First-principles data

| Formula | Case | Functional | Remark | Result |
|---|---|---|---|---|
| otherwise hydrogen-terminated Si(001) 2x1 surface | reaction SiH3CH3(g) → SiH3* + CH3* (dissociative adsorption) at neighbouring atoms of two dimers in one row (bare Si and bare Si), 2.36 nm² slab cell | transition-state theory on HSE06-D3(BJ)//r²SCAN+rVV10 | r2SCAN+rVV10 missed its lab check on barriers | log10 of the rate in s⁻¹ per unoccupied site for gas-phase reactant at 1 Torr crossing the barrier at 400 °C -2.6; log10 of the rate in s⁻¹ per unoccupied site for gas-phase reactant at 1 Torr crossing the barrier at 600 °C -1.6; log10 of the rate in s⁻¹ per unoccupied site for gas-phase reactant at 1 Torr crossing the barrier at 800 °C -0.9; log10 of the rate in s⁻¹ per unoccupied site for gas-phase reactant at 1 Torr crossing the barrier at 1000 °C -0.5; log10 of the rate coefficient in s⁻¹ for crossing the barrier out of the adsorbed state at 400 °C 4.7; log10 of the rate coefficient in s⁻¹ for crossing the barrier out of the adsorbed state at 600 °C 6.3 |
| hydroxylated α-cristobalite SiO2(101) with 4.9 single silanols per nm² | etch step (*O)3Si(OH) + HI(g) → (*O)3SiI + H2O(g) (HI replacing OH), lateral cell area of 1.63 nm² | transition-state theory on ωB97M-V//r²SCAN+rVV10 with a CCSD(T) cluster correction | r2SCAN+rVV10 missed its lab check on barriers | base-10 logarithm of the forward rate per unoccupied site in s⁻¹, from the gas at 1 Torr, 25 °C -15.4; base-10 logarithm of the forward rate per unoccupied site in s⁻¹, from the gas at 1 Torr, 250 °C -8.0; base-10 logarithm of the forward rate per unoccupied site in s⁻¹, from the gas at 1 Torr, 600 °C -3.9; log10 of the unimolecular rate constant in s⁻¹ at 25 °C, adsorbed state to transition state -7.7; log10 of the unimolecular rate constant in s⁻¹ at 250 °C, adsorbed state to transition state 0.8 |
| clean Si-terminated Ge(001)-(2×1) | reaction GeH4(g) → GeH3* + H* (dissociative adsorption) at the two atoms of one dimer (bare Si and bare Si), 2.56 nm² slab cell | transition-state theory on rev-vdW-DF2//r²SCAN+rVV10 | r2SCAN+rVV10 missed its lab check on barriers | log10 of the rate in s⁻¹ per unoccupied site for gas-phase reactant at 1 Torr crossing the barrier at 300 °C 2.6; log10 of the rate in s⁻¹ per unoccupied site for gas-phase reactant at 1 Torr crossing the barrier at 400 °C 2.6; log10 of the rate in s⁻¹ per unoccupied site for gas-phase reactant at 1 Torr crossing the barrier at 500 °C 2.7; log10 of the rate coefficient in s⁻¹ for crossing the barrier out of the adsorbed state at 300 °C 9.2; log10 of the rate coefficient in s⁻¹ for crossing the barrier out of the adsorbed state at 400 °C 9.7; log10 of the rate coefficient in s⁻¹ for crossing the barrier out of the adsorbed state at 500 °C 10.0 |
| otherwise H-covered Ge(110) | reaction AsCl3(g) → AsCl2* + Cl* (dissociative adsorption) at two bonded surface atoms (bare Ge and bare Ge), 1.36 nm² cell | transition-state theory on HSE06-D3(BJ)//r²SCAN+rVV10 with a ωB97M-V cluster correction | r2SCAN+rVV10 missed its lab check on barriers | log10 of the rate in s⁻¹ per unoccupied site for gas-phase reactant at 1 Torr crossing the barrier at 300 °C 3.2; log10 of the rate in s⁻¹ per unoccupied site for gas-phase reactant at 1 Torr crossing the barrier at 400 °C 2.9; log10 of the rate in s⁻¹ per unoccupied site for gas-phase reactant at 1 Torr crossing the barrier at 500 °C 2.8; log10 of the rate coefficient in s⁻¹ for crossing the barrier out of the adsorbed state at 300 °C 9.9; log10 of the rate coefficient in s⁻¹ for crossing the barrier out of the adsorbed state at 400 °C 10.3; log10 of the rate coefficient in s⁻¹ for crossing the barrier out of the adsorbed state at 500 °C 10.5 |
| a-Si3N4 (NH2 areal density = 4.3 nm⁻², NH areal density = 4.3 nm⁻²) | etch step (*N)2SiF2 + HCl(g) → (*N)SiClF2 + *NH (HCl breaking the Si-N back bond; once the site has reacted with 1 HF), 1.16 nm² slab cell, reaction at the Si with starting bonds of 1.59 and 1.61 Å to F and 1.73 and 1.75 Å to N, of which the 1.73 Å one is cleaved | transition-state theory on RPBE//r²SCAN+rVV10 | r2SCAN+rVV10 missed its lab check on barriers; its edge-sharing tetrahedra may be unusually reactive; one patch of a glass that a learned potential made; one site of one small amorphous model; the surface is metastable, as it has a lower form | log10 of the forward rate per vacant site (s⁻¹) from the gas at a reactant partial pressure of 1 Torr and 25 °C -24.7; log10 of the forward rate per vacant site (s⁻¹) from the gas at a reactant partial pressure of 1 Torr and 250 °C -13.3; log10 of the forward rate per vacant site (s⁻¹) from the gas at a reactant partial pressure of 1 Torr and 600 °C -7.1 |
| clean (001) surface of germanium with 2×1 periodicity | reaction Si2H6(g) → Si2H5* + H* (dissociative adsorption; Si2H5 goes to the Sn atom and H to the Ge atom) at neighbouring atoms of two dimers in one row (bare Ge and bare Sn), 2.56 nm² slab cell | transition-state theory on HSE06-D3(BJ)//r²SCAN+rVV10 | r2SCAN+rVV10 missed its lab check on barriers | log10 of the rate in s⁻¹ per unoccupied site for gas-phase reactant at 1 Torr crossing the barrier at 300 °C 0.3; log10 of the rate in s⁻¹ per unoccupied site for gas-phase reactant at 1 Torr crossing the barrier at 400 °C 0.5; log10 of the rate in s⁻¹ per unoccupied site for gas-phase reactant at 1 Torr crossing the barrier at 500 °C 0.6; log10 of the rate coefficient in s⁻¹ for crossing the barrier out of the adsorbed state at 300 °C 5.0; log10 of the rate coefficient in s⁻¹ for crossing the barrier out of the adsorbed state at 400 °C 6.1; log10 of the rate coefficient in s⁻¹ for crossing the barrier out of the adsorbed state at 500 °C 6.8 |
| pristine anatase TiO2(001) | etch step CH3Cl(g) → CH3 (on 1 O) + Cl (on 1 Ti) (CH3Cl breaking its C-Cl bond), lateral cell area of 1.28 nm² | transition-state theory on RPBE//r²SCAN+rVV10 | not checked against measurements | base-10 logarithm of the forward rate per unoccupied site in s⁻¹, from the gas at 1 Torr, 25 °C -15.4; base-10 logarithm of the forward rate per unoccupied site in s⁻¹, from the gas at 1 Torr, 250 °C -8.1; base-10 logarithm of the forward rate per unoccupied site in s⁻¹, from the gas at 1 Torr, 600 °C -4.0 |
| ZrO2(-111) (monoclinic, clean surface) | etch step CH2F2(g) → CH2F (on 1 O) + F (on 1 Zr) (CH2F2 breaking its C-F bond), periodic slab with a lateral area of 1.33 nm² | transition-state theory on HSE06-D3(BJ)//r²SCAN+rVV10 | not checked against measurements | log10 of the forward rate per vacant site (s⁻¹) from the gas at a reactant partial pressure of 1 Torr and 25 °C -13.8; log10 of the forward rate per vacant site (s⁻¹) from the gas at a reactant partial pressure of 1 Torr and 250 °C -7.3; log10 of the forward rate per vacant site (s⁻¹) from the gas at a reactant partial pressure of 1 Torr and 600 °C -3.6; common logarithm of the rate coefficient in s⁻¹ for crossing the barrier from the adsorbed state at 25 °C -12.9; common logarithm of the rate coefficient in s⁻¹ for crossing the barrier from the adsorbed state at 250 °C -1.8; common logarithm of the rate coefficient in s⁻¹ for crossing the barrier from the adsorbed state at 600 °C 4.1 |
| otherwise H-covered 4H-SiC(000-1) | reaction SiH2(g) + CH3* → CH2(SiH3)* (insertion in a surface bond) at a surface C atom, co-adsorbed H on an adjacent C, slab supercell with 0.98 nm² surface area per side | transition-state theory on ωB97M-V//r²SCAN+rVV10 | not checked against measurements; a structure isn't fully relaxed | log10 of the rate in s⁻¹ per unoccupied site for gas-phase reactant at 1 Torr crossing the barrier at 1100 °C -0.1; log10 of the rate in s⁻¹ per unoccupied site for gas-phase reactant at 1 Torr crossing the barrier at 1350 °C 0.4; log10 of the rate in s⁻¹ per unoccupied site for gas-phase reactant at 1 Torr crossing the barrier at 1600 °C 0.8 |
| clean GaN(10-10), with one In atom in the nearest like top site that isn't bonded to the site | reaction Ga(CH3)3(g) → Ga(CH3)2* + CH3* (dissociative adsorption; Ga(CH3)2 goes to the N atom and CH3 to the Ga atom) at two bonded surface atoms (bare Ga and bare N), 1.32 nm² cell | transition-state theory on RPBE//r²SCAN+rVV10 | r2SCAN+rVV10 missed its lab check on barriers | log10 of the rate in s⁻¹ per unoccupied site for gas-phase reactant at 1 Torr crossing the barrier at 1100 °C -0.2 |
| clean Si(001)-(2×1) with a subsurface P atom under the reaction site | reaction Si2H6(g) → Si2H5* + H* (dissociative adsorption) at the two atoms of one dimer (bare Si and bare Si), 2.36 nm² slab cell | transition-state theory on RPBE//r²SCAN+rVV10 | r2SCAN+rVV10 missed its lab check on barriers | log10 of the rate in s⁻¹ per unoccupied site for gas-phase reactant at 1 Torr crossing the barrier at 400 °C -1.6; log10 of the rate in s⁻¹ per unoccupied site for gas-phase reactant at 1 Torr crossing the barrier at 600 °C -0.7; log10 of the rate in s⁻¹ per unoccupied site for gas-phase reactant at 1 Torr crossing the barrier at 800 °C -0.1; log10 of the rate in s⁻¹ per unoccupied site for gas-phase reactant at 1 Torr crossing the barrier at 1000 °C 0.4 |
| amorphous form of AlOF | ligand transfer F* + SiHCl(CH3)2 → Cl* + SiHF(CH3)2, which hands Cl to a top Al atom (originally bonded to 4 F and 2 O), lateral cell area of 1.39 nm² | transition-state theory on ωB97M-V//r²SCAN+rVV10 | r2SCAN+rVV10 missed its lab check on barriers; one site of one small amorphous model; the starting site has a lower form | base-10 logarithm of the forward rate per unoccupied site in s⁻¹, from the gas at 1 Torr, 150 °C -3.9; base-10 logarithm of the forward rate per unoccupied site in s⁻¹, from the gas at 1 Torr, 250 °C -3.0; base-10 logarithm of the forward rate per unoccupied site in s⁻¹, from the gas at 1 Torr, 350 °C -2.4; log10 of the unimolecular rate constant in s⁻¹ at 150 °C, adsorbed state to transition state -0.5; log10 of the unimolecular rate constant in s⁻¹ at 250 °C, adsorbed state to transition state 2.0; log10 of the unimolecular rate constant in s⁻¹ at 350 °C, adsorbed state to transition state 3.6 |